* ordered In₀.₂Ga₀.₂Al₀.₆Sb (010) surface [Imm2], 8.8 Å thick film: PBEsol+D3(BJ) computed electronic band gap 0.66 eV
* CuGdIn [P6̄2m]: DFT (r2SCAN) (remark: doubtful: it relaxed to a cell whose proportions differ from the given one's by over 8%) volume 21.3 Å3/atom
* NbPd₂ (010) surface [Immm], 11.7 Å thick film: DFT (r2SCAN) average nearest-neighbor distance 2.753 Å, slab thickness between the outermost nuclei 9.848 Å, separation of the closest pair of atoms 2.711 Å
* HfMn₂O₈W [Cmmm], S on the O site (next to 2 Mn and 1 W), 1 out of 16: hybrid DFT (HSE06) (remark: not the ground state; doubtful: it includes the strain energy of another functional's geometry) substitutional energy 3.56 eV
* B₂Nb₄PSn [P6̄m2]: DFT (r2SCAN) lattice parameter a 3.321 Å, length of lattice vector c 12.81 Å
* AlGa₃In₃P₇ [R3m], Zn on the In site (site 3 of 3), 1 out of 9: DFT (LDA) computed largest energy gap near the Fermi level 0.614 eV, computed energy gap between occupied and unoccupied states 0.000 eV
* Ba₂BiLi₂Sb [P6̄m2], Ni on the Li site (next to 3 Bi), 1 out of 8: DFT (r2SCAN) (remark: doubtful: the moment doesn't fit the electron count, so bands are partly filled on this k-mesh) net magnetic moment of the simulation cell (spin only) 0.900 μB, largest local magnetic moment (spin contribution) 0.657 μB
* BeHSbSr [P3m1]: r2SCAN+D3(BJ)-ATM volume 18.9 Å3/atom
* Cu₂O₅Sr₃ (010) surface [Immm], 7.8 Å thick film: DFT (PBEsol) surface energy γ 1.01 J m⁻²
* AlAu₄Ba₂Ge₃ [P4̄m2], neutral Al-on-Au antisite (site 3 of 3), 30-atom simulation cell, with respect to the elemental phases: PET-OMAD-S (machine-learned potential) E_form 0.71 eV
* S₄Se₄Sn₃Ta [P2/m], Te on the S site (next to 2 Sn and 1 Ta), 1 out of 8: HSE06+D3(BJ) substitutional energy 1.02 eV
* Ti2Pd5 [C2/c]: SevenNet-0 (machine-learned potential) arithmetic mean of the Voigt and Reuss shear moduli 28.55 GPa, Young's modulus E in the Hill approximation 80.80 GPa, Poisson's ratio from the Hill-averaged bulk and shear moduli 0.415, polycrystalline P-wave velocity 4.522 km s⁻¹, polycrystalline shear wave velocity 1.722 km s⁻¹, elastic Debye temperature θD 233.4 K